HSE06 on r2SCAN geometries predicts that an In atom (bonded to 6 O at 2.04 to 2.49 Å) in amorphous multicomponent oxide with In, Ga and Zn cations in a mole ratio of 5:1:3 (defect-free, melt-quenched sample 2) (remark: such values missed their lab check, which had only other elements; a learned potential made the glass) has a quadrupole coupling constant C_Q of ¹¹⁵In of 296 MHz.